- CNH on the Si-terminated (021) facet of TiSi2 in the C49 structure (axis convention a < c < b): r2SCAN+rVV10//rev-vdW-DF2 (remark: the same calculation in rev-vdW-DF2 missed its lab check) formation energy (gas-phase references: CH4, NH3, H2) 1.97 eV
- (0001) surface of rhenium carrying 1.0 Br per nm² on the terrace, etch step *Re + *Br → ReBr(g) (the Re is an adatom, and takes Br from the terrace), cell area 1.05 nm²: RPBE//r2SCAN+rVV10 (remark: not checked against measurements; the open-shell product is less sure) reaction energy to the separated products 5.59 eV, desorption energy of the gaseous reaction product 5.40 eV, energy to desorb the gaseous product from its lowest-energy adsorbed form found 6.04 eV
- one Hf atom filling a single Mo vacancy 3.1 Å beneath the Si-terminated (112) facet of tetragonal-phase MoSi2: r2SCAN+rVV10 on rescaled rev-vdW-DF2 geometries (remark: the same calculation in rev-vdW-DF2 missed its lab check on pure metals) substitutional formation energy E_form (Hf supplied by solid hafnium, Mo removed to solid molybdenum) 0.88 eV, seg. energy (ref. like site at depth 5.0 Å, negative favors this site) -0.46 eV
- isolated Ir adatom on the bare InAs(110) surface: rev-vdW-DF2 (remark: the same calculation in r2SCAN+rVV10 missed its lab check on barriers; the adatom is metastable, as it's lower once it enters or rearranges the surface; it may sink or react before it hops; it lies within the top layers, so is no ordinary adatom; probably depends on the cell's size) lowest hopping diffusion barrier 0.591 eV
- gaseous Ta(iPr)Cl4, name: tetrachloro(isopropyl)tantalum: ωB97M-V without VV10//ωB97X-D3(BJ) (remark: not checked against measurements) average static electronic dipole polarizability 20.7 Å3
- the gas-phase dissociative electron attachment e⁻ + Mo(SiMe3)F5 → MoF5 + SiMe3⁻: r2SCAN-D4//ωB97X-D3(BJ) (remark: not checked against measurements; the neutral has a lower form) E_th (thermochemical, 0 K) 0.84 eV
- solid W(dmamp)2(NtBu)2, molecular crystal, space group P-1, 2 formula units per primitive cell: r2SCAN+rVV10//rev-vdW-DF2 (remark: the same calculation in rev-vdW-DF2 missed its lab check on differences between like compounds) static-lattice sublimation energy 135.9 kJ/mol, molar enthalpy of sublimation at T = 298 K 132.2 kJ/mol
- acid hydrolysis of the Si–N bond in the silicon nitride cluster model Si(NH2)2F-NHSiH3 by H3O⁺ in aqueous solution, no further explicit waters, etchant at 1 mol/L, associative path: ωB97M-V/SMD//B3LYP-D4 (remark: this method missed its lab check; probably overstates the barrier, as another protonated group would leave first; a lower path may exist; with so few waters the separated reactants lie too high, so the etchant seems too reactive; ωB97M-V's Si-N barriers are far below those from measured etch rates) gas-phase electronic contribution to ΔG‡ at 25 °C 137.1 kJ/mol, continuum solvation contribution to the Gibbs energy of activation at 25 °C 9.6 kJ/mol, ZPE part of the Gibbs barrier (25 °C) -15.6 kJ/mol, thermal enthalpy correction to ΔG‡ (excluding ZPE) at 25 °C -1.6 kJ/mol, ΔG‡ − ΔH‡ at 25 °C (entropic term, −TΔS‡) 2.8 kJ/mol
- amorphous In-Ga-Zn-O (In:Ga:Zn = 4:2:3), O atom (bonded to 3 In and 1 Ga; 3.94 Å from the defect) (the higher in coupling of 2 such) at an O vacancy holding two H (charge +2; as one H on metal and a hydroxyl; the missing O was bonded to 4 In; nearest metals In at 2.1 Å, In at 2.3 Å, In at 2.6 Å, In at 2.6 Å and In at 3.3 Å): r2SCAN meta-GGA (remark: such values missed their lab check; a learned potential made the glass) C_Q (e²qQ/h) of ¹⁷O 1.59 MHz, asymmetry parameter η of the electric field gradient tensor 0.83
- clean (100) surface of tungsten, one impact of a neutral 25 eV He atom, incident along the normal, on a line that passes 1.27 Å from W at the top and 1.01 Å from W 1.5 Å below the top, slab at 0 K: r2SCAN molecular dynamics (remark: not checked against measurements; one trajectory, not a mean) number of target bonds broken and not re-formed 0.00
- pristine CoSi2(111) terminated by a complete Si–Co–Si triple layer, C atom (bonded to 3 H, and to Si of the surface) of intact adsorbed CH3, surface coverage 0.91 nm⁻²: r2SCAN ΔSCF on r2SCAN+rVV10 geometries (remark: not checked against measurements) C 1s binding energy shift relative to C bonded to 4 H in gas-phase CH4, with the work function of the adsorbate-free surface added -2.38 eV, initial-state C 1s CLS vs C bonded to 4 H in CH4(g), after adding Φ of the adsorbate-free surface 1.04 eV, relaxation contribution to the C 1s chemical shift relative to C bonded to 4 H in the free CH4 molecule, after addition of the adsorbate-free substrate's work function -3.42 eV
- a single Cu adatom on Cu(100) with Zr in a quarter of its top layer: RPBE (remark: the same calculation in r2SCAN+rVV10 missed its lab check on metal adatoms; the adatom is metastable, as it's lower once it enters or rearranges the surface; the adatom is partly embedded, or the surface buckles under it; the added element's arrangement is assumed) ΔE_ads from the free atom (negative = exothermic) -3.261 eV
- monoclinic HfO2, chromium substitutional on hafnium, charge +2, spin 1, about C1 symmetry, nucleus: Cr with 6 O at 1.65 to 2.18 Å, part of the defect and with the most spin: PBEsol on HSE06 geometries (remark: not checked against measurements; a lower, rearranged state exists; not a gapped ground state in this method; the sign means little, as η is near 1) C_Q(⁵³Cr) 11.3 MHz
- amorphous In-Ga-Zn-O (In:Ga:Zn = 1:3:2), In atom (neighbours O at 2.13, 2.17, 2.28, 2.29 and 2.30 Å; nearest metal Ga at 3.08 Å; 1.85 Å from the defect) with the most spin in its sphere at an O vacancy (charge +1; the missing O was bonded to 2 In and 2 Zn; nearest metals In at 1.9 Å, In at 2.3 Å, Zn at 2.3 Å, Zn at 2.4 Å and Zn at 3.4 Å): HSE06 on r2SCAN geometries (remark: a learned potential made the glass; this form is never the stable one in HSE06) site-projected s spin magnetisation (PAW sphere) 0.139 electrons, p-orbital spin population in the atom's PAW sphere 0.059 electrons, d-projected spin population within the atomic PAW sphere 0.004 electrons
- the gas-phase dissociative electron attachment e⁻ + nPrNH2 → C2H5⁻ + CH2NH2, parent molecule: propylamine: CCSD(T)//ωB97X-D3(BJ) (remark: not checked against measurements) E_th (thermochemical, 0 K) 3.67 eV
- HfCl2(NCO)⁻ formation by electron attachment to gas-phase HfCl3(NCO) with loss of a neutral chlorine atom: r2SCAN-D4//ωB97X-D3(BJ) (remark: not checked against measurements) E_th (thermochemical, 0 K) 4.16 eV
- gas-phase electron-impact dissociative ionization e + Rh(CO)2(NO) → Rh(CO)(NO)⁺ + CO + 2e: PBE0-D3(BJ)//ωB97X-D3(BJ) (remark: not checked against measurements; the double hybrid and the other functionals disagree) E_th (thermochemical, 0 K) 9.57 eV
- face-centred cubic copper (111) with a thin melt-quenched Si3N4 cap layer, film areal density 47×10¹⁴ cm⁻², averaged over 2 structural models, A = 89 Å²: r2SCAN meta-GGA (remark: a learned potential made the layer) avg. Cu-N bond length, deposit–substrate 2.06 Å, avg. Cu-Si bond length, deposit–substrate 2.56 Å
- a-Al2O3 with an OH site density of 7.2 sites/nm², reaction [C4H12NSi]* + Ru(tmm)(CO)3 → [C4H12NSi]Ru(tmm)(CO)2* + CO (Ru(tmm)(CO)3 = tricarbonyl(trimethylenemethane)ruthenium) at a full inhibitor layer of bis(dimethylamino)dimethylsilane (bound by SiMe2(NMe2)2 + H* → SiC4H12N* + C2H7N; 1.8 per nm²), 1.11 nm² supercell, gas pressure 10 Pa: transition-state theory on optB88-vdW//r2SCAN+rVV10 (remark: not checked against measurements; an unconfirmed saddle; one patch of a glass that a learned potential made; the slab has a lower form; with estimated vibrations) log10 of the net rate per site in s⁻¹ at 150 °C, ignoring competing reactions -17.3, log10 of the net rate per site in s⁻¹ at 250 °C, ignoring competing reactions -14.3, log10 of the net rate per site in s⁻¹ at 350 °C, ignoring competing reactions -12.3
- a free-standing (010) film of 6 cation layers cut from monoclinic (P21/c) Hf0.5Zr0.5O2, Hf and Zr in alternate planes, with 1 × (O replaced by 2 F) on each face per 27 Å² cell: r2SCAN+rVV10 (remark: not checked against measurements) mean cation–anion bond length in cation layer 1 (numbered from the higher-vacuum-level side) 2.092 Å, mean cation–anion bond length in cation layer 2 (numbered from the higher-vacuum-level side) 2.131 Å, mean cation–anion bond length in cation layer 3 (numbered from the higher-vacuum-level side) 2.135 Å, mean cation–anion bond length in cation layer 4 (numbered from the higher-vacuum-level side) 2.135 Å, mean cation–anion bond length in cation layer 5 (numbered from the higher-vacuum-level side) 2.135 Å, mean cation–anion bond length in cation layer 6 (numbered from the higher-vacuum-level side) 2.094 Å
- gas-phase ion-pair dissociation e⁻ + PO(OH)2 → P(OH)2⁺ + O⁻ + e⁻: B2GP-PLYP-D3(BJ)//ωB97X-D3(BJ) (remark: not checked against measurements) E_th (thermochemical, 0 K) 11.09 eV
- wurtzite AlN co-doped with Mg (16.7% of cation sites) and Zr (16.7% of cation sites), (0001) film, ε_xx = ε_yy = -2%, single SQS cell (Al32Mg8Zr8N48): r2SCAN+rVV10 mean basal-plane Born effective charge of Al (⊥ c) 2.61 e, average cc component of the Born effective charge tensor of Al 2.72 e, mean basal-plane Born effective charge of Mg (⊥ c) 1.85 e, average cc component of the Born effective charge tensor of Mg 2.00 e, mean basal-plane Born effective charge of Zr (⊥ c) 3.89 e, average cc component of the Born effective charge tensor of Zr 4.11 e
- H_i at the Si3N4/Al0.25Ga0.75N interface for both polarities of Al0.25Ga0.75N, 5.8 Å into Al0.25Ga0.75N from interface 2, N face (000-1) of Al0.25Ga0.75N against Si3N4, bonded to 1 N at charge +1 and to 3 Al at charge -1: TASK (remark: one site in one model; a metastable level in HSE06; the H stays a proton, with its electrons on the stack's own atoms; its depth differs with its charge; the same calculation in HSE06 missed its lab check) thermodynamic charge transition level ε(0/-1) referenced to the Al0.25Ga0.75N valence band maximum 1.19 eV
- NiF2(110), reaction Ni* + F* + Hacac(g) → Ni(acac)* + HF(g) at a top Ni atom (originally bonded to 5 F), 1.20 nm² cell: r2SCAN+rVV10 (remark: not checked against measurements) reaction energy of the ligand's uptake -0.71 eV
- adsorbed CH3CN on Co(0001): detailed balance with unit sticking on rev-vdW-DF2 (remark: this method missed its lab check on binding energies) base-10 logarithm of the desorption rate constant in s⁻¹ at 200 °C -1.6, base-10 logarithm of the desorption rate constant in s⁻¹ at 300 °C 1.6, base-10 logarithm of the desorption rate constant in s⁻¹ at 400 °C 3.8
- zincblende SiC, hafnium substitutional on carbon, 1×10²⁰ cm⁻³ defects in the +2 charge state, Hf displaced on relaxation into an interstitial–vacancy-like pair, without phonon–carrier scattering: PBEsol (partly with r2SCAN force constants) + T-matrix and Boltzmann transport (remark: the same calculation in r2SCAN missed its lab check on dopants that give free carriers; the defect's scattering is probably a little low; may not be converged in the phonon mesh; from a small supercell, whose images affect the defect strongly) lattice thermal conductivity κ_L at room temperature for a boundary mean free path of 20 nm 22.5 W/m-K, lattice thermal conductivity κ_L at room temperature for a boundary mean free path of 100 nm 38.3 W/m-K, lattice thermal conductivity κ_L at room temperature for a boundary mean free path of 1000 nm 52.1 W/m-K
- SiO2(0001) (α-quartz, 9.7 geminal SiOH/nm²), etch step (*O)SiF3 + HBr(g) → *OH + SiBrF3(g) (HBr breaking the last Si-O back bond; once the site has reacted with 1 HF), in-plane cell area of 1.44 nm²: HSE06-D3(BJ)//r2SCAN+rVV10 with a ωB97M-V cluster correction (remark: r2SCAN+rVV10 missed its lab check on barriers) reaction barrier measured from the adsorbed initial state 1.63 eV, barrier height relative to the separated reactants 1.38 eV, reverse barrier from the adsorbed products 1.39 eV, overall barrier height (greatest energy of any state above any preceding one, desorption steps included) 1.63 eV
- Al:ZrO2 in the antipolar Pbca phase, 6.25 cation% Al, with compensating V_O on 1.56% of O sites, -3% biaxial strain relative to the polar phase's (001) plane, lowest-energy orientation for this phase, one Zr30Al2O63 SQS cell: r2SCAN meta-GGA (remark: not checked against measurements) shortest pseudocubic lattice parameter 4.903 Å, pseudocubic lattice parameter b_pc, with a_pc ≤ b_pc ≤ c_pc 5.118 Å, length of the longest pseudocubic cell edge 5.285 Å
- amorphous InGaZnO4 of low density (4.75 g/cm³), O atom (bonded to 2 In and 1 Ga; 3.44 Å from the defect) at interstitial H (charge -1; as a hydroxyl; nearest metals Zn at 2.5 Å, In at 2.8 Å, Ga at 2.9 Å, In at 2.9 Å and Ga at 3.5 Å): LAK on r2SCAN geometries (remark: such values missed their lab check; a learned potential made the glass; it may ionize in a larger cell; metals trap two of the electrons, and in HSE06 such forms are almost never as stable as charge +1; includes a lasting rearrangement of the glass) C_Q (e²qQ/h) of ¹⁷O 3.97 MHz
- Ru (Fm-3m), platinum on a ruthenium site at a coherent twin boundary (CTB) on (111): r2SCAN meta-GGA Bader charge of Pt at the site nearest the fault plane -0.56 e, nearest-neighbor distance of Pt on the site nearest the fault plane 2.687 Å, Bader charge of Pt far from the fault -0.57 e, shortest bond length of Pt in the bulk-like region away from the fault 2.708 Å, V_rel (far from the fault) 1.6 Å3
- P21/c-phase HfO2 doped with tantalum (12.5% of cation sites), charge-balanced by cation vacancies (3.12% of cation sites), fully relaxed Hf27Ta4O64 supercell, one special quasi-random structure: r2SCAN meta-GGA mean strain-clamped static permittivity, electronic plus ionic 18.5, smallest principal component of the clamped static dielectric tensor 15.3, second-largest principal static permittivity at constant strain 19.4, highest principal static k value at fixed strain 20.9
- A15 Mo3Sn: r2SCAN meta-GGA (remark: not checked against measurements) Mo s contribution to the projected density of states at the Fermi level 2 %, percentage Mo p character of the projected density of states at the Fermi level 2 %, Mo d-orbital share of the PDOS at E_F 92 %, percentage Sn p character of the projected density of states at the Fermi level 4 %, Sn d-orbital share of the PDOS at E_F 1 %